DFT results

formula	functional	valence-band offset (film minus the substrate) [eV]	conduction-band offset (film minus the substrate) [eV]	expt.
CaO₂H₂(0001) (P3̄m1)/ThO₂(111) (Fm3̄m) interface	r²SCAN+rVV10 with HSE06 band edges	-0.166	-0.0543	-
GaN(112̄0) (P6₃mc)/ScAl₃N₄(010) (Cm) [wurtzite (11-20)] interface	r²SCAN+rVV10 with HSE06 band edges	0.697	-1.14	-
MnO(100) (Fm3̄m)/GaN(100) (F4̄3m) interface	r²SCAN+rVV10 with HSE06 band edges	-0.266	-0.260	-
P41212 SiO2(001) on F-43m ZnS(100)	r²SCAN+rVV10 with HSE06 band edges	-1.77	2.38	the interface of SiO2 with ZnS: valence band offset = 2.8 eV (ZnS's edge is the higher, (111) face)